First-principles data

| Compound | System | Theory | Remark | Result |
|---|---|---|---|---|
| CH3N(C)CH adsorbed on Ru(0001) | - | rev-vdW-DF2 | this method missed its lab check | formation energy (against CH4(g), NH3(g) and H2(g)) 3.05 eV |
| CH2C/HfSi(210) (Si termination, lattice parameters b < c < a) | - | RPBE//rev-vdW-DF2 | the same calculation in rev-vdW-DF2 missed its lab check | formation energy (against CH4(g) and H2(g)) 2.77 eV |
| MoBr2 adsorbed on the Mo (111) facet | - | optB88-vdW//rev-vdW-DF2 | the same calculation in rev-vdW-DF2 missed its lab check | formation energy (against Mo(s), HBr(g) and H2(g)) -4.57 eV |
| CHOH adsorbed on Si-terminated PtSi(011) (axes b < a < c) | - | optB88-vdW//rev-vdW-DF2 | the same calculation in rev-vdW-DF2 missed its lab check | formation energy (against CH4(g), H2O(g) and H2(g)) 1.52 eV |
| AlHCl adsorbate on the aluminum-terminated (001) face of θ-CuAl2 | - | RPBE//rev-vdW-DF2 | the same calculation in rev-vdW-DF2 missed its lab check | formation energy (against Al(s) and HCl(g)) -1.46 eV |
| oxygen vacancy (V_O) close to the interface between amorphous SiO2 and amorphous InGaZnO4 | interface 1, depth 4.1 Å into a-SiO2, first shell of 2 Si, Fermi energy at the a-InGaZnO4 VBM, molecular O2 as reference | r2SCAN | one site in one model; not converged with the cell's size; not checked against measurements | formation energy (charge +2) 1.52 eV; formation energy (charge +1) 3.83 eV |
| CCC adsorbate on the silicon-terminated (112) face of tetragonal-phase MoSi2 | - | optB88-vdW//rev-vdW-DF2 | the same calculation in rev-vdW-DF2 missed its lab check; the surface itself rearranges | formation energy (against CH4(g) and H2(g)) 5.11 eV |
| SiN on CsCl-structured RuSi(110), mixed Ru/Si termination | - | rev-vdW-DF2 | this method missed its lab check | formation energy (against NH3(g), SiH4(g) and H2(g)) -0.01 eV |
| NiF/δ-Ni2Si(100) (Ni-terminated, axes b < a < c) | - | RPBE//rev-vdW-DF2 | the same calculation in rev-vdW-DF2 missed its lab check | formation energy (against Ni(s), HF(g) and H2(g)) -0.04 eV |
| oxygen vacancy (V_O) close to the interface between amorphous HfO2 and amorphous InGaZnO4 | layer: amorphous InGaZnO4, distance from interface 2: 2.8 Å, bonded atoms: 1 Ga + 2 In + 1 Zn, Fermi level: VBM of a-InGaZnO4, reference: O2 molecules | r2SCAN | one site in one model; not checked against measurements | formation energy (charge 0) 3.98 eV |
| CCN adsorbed on Al-terminated Al3Ti(110) | - | optB88-vdW//rev-vdW-DF2 | the same calculation in rev-vdW-DF2 missed its lab check | formation energy (against CH4(g), NH3(g) and H2(g)) 2.72 eV |
| COH/HfN(100) with mixed Hf/N termination | - | rev-vdW-DF2 | this method missed its lab check; the program warned about an electronic state | formation energy (against CH4(g), H2O(g) and H2(g)) 2.64 eV |
| H_i in amorphous InGaZnO4 with a low mass density of 5.24 g/cm³ | averaged over 3 sites with the hydroxyl O coordinated by 1 In and 1 Ga, EF at the CBM, referenced to ½H2 | HSE06 | a learned potential made the glass; not checked against measurements | formation energy (charge +1) -0.60 eV |
| SiClN(CH3)2 adsorbed on Si-terminated ZrSi2(021) (axes c < a < b) | - | optB88-vdW//rev-vdW-DF2 | the same calculation in rev-vdW-DF2 missed its lab check | formation energy (against CH4(g), NH3(g), SiH4(g), HCl(g) and H2(g)) -0.46 eV |
| interstitial H near the interface of nitrided SiO2 on 4H-SiC(11-20) | 1.5 Å into the 4H-SiC from interface 2, bonded to 1 N at charge +1, bonded to 2 Si at charge -1, Fermi level at the VBM of 4H-SiC, against H2 molecules | r2SCAN | one site in one model; not checked against measurements | formation energy (charge +1) 0.66 eV; formation energy (charge 0) 2.08 eV |
| chlorine substituting for oxygen in amorphous indium gallium zinc oxide (In:Ga:Zn = 10:1:1) | O site originally coordinated by three In at 2.01, 2.12 and 2.14 Å, Fermi level at the CBM, relative to ½Cl2 and ½O2 | r2SCAN | a learned potential made the glass; not checked against measurements; one site in one model | formation energy (charge +1) 0.93 eV |